Task: estimate the r²SCAN+rVV10 result for a 5-atom Re cluster on monolayer h-BN (lowest heaped or upright form).
Answer: shortest Re-Re distance within the cluster 2.27 Å, shortest distance to a surface N atom 2.26 Å, net Bader charge on the cluster 0.48 e, net Hirshfeld spin moment on the cluster 2.8 μB and adhesion energy against the free cluster frozen in this shape (positive if bound) 2.18 eV

Task: estimate the r²SCAN+rVV10 result for a 6-atom Re cluster on bare MgO(100) (lowest flat-lying form).
Answer: shortest Re-Re distance within the cluster 2.31 Å, shortest distance to a surface O atom 2.05 Å, net Bader charge on the cluster -0.75 e, net Hirshfeld spin moment on the cluster 0.1 μB and adhesion energy against the free cluster frozen in this shape (positive if bound) 6.65 eV

Task: estimate the r²SCAN+rVV10 result for Re_4 on the (101) surface of α-cristobalite SiO2 bearing 4.9 F atoms per nm² (most favorable stacked or standing-up configuration).
Answer: shortest Re-Re distance within the cluster 2.24 Å, shortest distance to a surface O atom 2.23 Å, net Bader charge on the cluster 0.15 e, net Hirshfeld spin moment on the cluster 1.9 μB and adhesion energy against the free cluster frozen in this shape (positive if bound) 0.92 eV

Q: What does r²SCAN+rVV10 give for a 2-atom Re cluster on Ta(110) (lowest flat-lying form)?
A: The shortest Re-Re distance within the cluster is 2.55 Å, the shortest distance to a surface Ta atom is 2.41 Å, the net Bader charge on the cluster is -1.58 e, the net Hirshfeld spin moment on the cluster is 0.0 μB and the adhesion energy against the free cluster frozen in this shape (positive if bound) is 12.02 eV.